Calculated properties

According to CCSD(T)//ωB97X-D3(BJ), the splitting of a free TiH₃Cl molecule into neutral TiH₂Cl and H fragments (remark: not checked against measurements) has a D_0 of 2.36 eV.